Simulation summary

Compound & Symmetry & Case & Functional & Remark & E_vac − E_VBM [eV] & experimental value \\
\hline
r-boron nitride & R3m & two-dimensional structure, 1 layer & vdW-DF-C09 & - & 6.04 & - \\
Bi4O4Cl3Br & Amm2 & two-dimensional structure, 2 layers & PBE+D3(BJ) & - & 7.30 & - \\
tantala & Cmmm & (010) surface plane, 6.5 Å film & r²SCAN & - & 5.88 & - \\
B1 aluminum nitride & - & (110) surface plane, 11.5 Å film & PBEsol & - & 4.59 & AlN (P63mc): ionisation energy 9.5 eV (air-exposed epitaxial film, unchanged after sputter and anneal, synchrotron ARUPS) \\
α-titanium(III) chloride & - & two-dimensional structure, 2 layers & r²SCAN & - & 5.62 & - \\
vacancy-ordered double perovskite Cs2SnCl6 & Fm-3m & (111) surface, 12.4 Å film & PBE & - & 6.85 & - \\
rhombohedral BiAlO3 & R3c & (11-20) surface, 8.1 Å film & PBEsol & - & 5.25 & - \\
BiSbSeTe2 & P21/m & two-dimensional structure, 2 layers & PBE+D3(BJ) & - & 4.89 & - \\
GeSiO4 & C2221 & (110) surface plane, 5.0 Å film & PBE & - & 8.43 & - \\
GaAl4P5 & I-4 & (100) surface plane, 8.7 Å film & PBE & - & 5.56 & - \\
alpha-quartz SiO2 & P3221 & (0001) surface, 7.3 Å film & HSE06@PBE & - & 9.88 & SiO2 (amorphous): ionisation energy 9.4 eV \\
BiSbTe3 & R3m & sheet, 2 layers & optB86b-vdW & doubtful & 5.15 & - \\
galena (lead(II) sulfide) & Fm-3m & (110) surface plane, 12.5 Å film & PBE & - & 4.33 & PbS (Fm-3m): ionisation energy 5 eV (photoemission threshold) \\
Al5PAs4 & Imm2 & (100) surface plane, 6.0 Å film & HSE06+D3(BJ) & - & 5.85 & - \\
zinc-blende mercuric selenide & - & (110) surface plane, 8.7 Å film & HSE06 & - & 5.81 & HgSe (F-43m): ionisation energy 5.8 eV (photoelectric threshold) \\
HfO2 & - & (100) film, about 10 Å thick & HSE06@PBE & - & 8.96 & - \\
WSSe & - & N incorporated on the S sublattice (N_S) in a sheet, 1 in 12 & HSE06 & - & 5.73 & - \\
chalcopyrite copper aluminum sulfide & I-42d & (110) surface plane, 7.5 Å film & PBE+D3 & - & 5.52 & - \\
vanadium tetrafluoride & P21/c & two-dimensional structure, 1 layer & r2SCAN+D3(BJ) & - & 8.31 & - \\
Ga2TeSe & R3m & two-dimensional structure, 3 layers & PBEsol+D3(BJ) & doubtful & 4.55 & - \\
ScAlN2 & P3m1 & (11-20) surface plane, 8.4 Å film & PBEsol & - & 4.33 & - \\
SnBiSbTe4 & R3m & two-dimensional structure, 1 layer & rev-vdW-DF2 & - & 5.21 & - \\
Bi4S3Se3 & C2/m & two-dimensional structure, 1 layer & HSE06@PBE & - & 6.40 & - \\
Sc3Al2N5 & C2/m & (100) surface plane, 3.5 Å film & r²SCAN & - & 4.98 & - \\
ScCu3In2O6 & C2/m & (010) surface plane, 14.8 Å film & PBEsol & - & 4.42 & - \\
sodium thioantimonate & I-43m & (001) surface plane, 17.8 Å film & r²SCAN & - & 6.47 & - \\
barium disulfide & Cmmm & (100) surface plane, 8.6 Å film & LAK & - & 3.64 & - \\
magnesia & - & (110) surface plane, 13.5 Å film & PBE & - & 4.67 & MgO (Fm-3m): ionisation energy 6.7 eV (MIES) \\
CsCl-type thallium(I) iodide & - & (110) surface plane, 11.9 Å film & HSE06@PBE & - & 5.99 & TlI (Cmcm): ionisation energy 5.6 eV (p-type) \\
cubic germanium monotelluride & Fm-3m & (100) surface plane, 12.0 Å film & PBEsol & - & 4.21 & - \\
As2Se3 & P21/c & sheet, 2 layers & PBE+D3(BJ) & - & 5.07 & - \\
aluminum monosulfide & - & Cd incorporated on the Al sublattice (Cd_Al) in a sheet, 1 in 18 & PBEsol & doubtful & 6.12 & - \\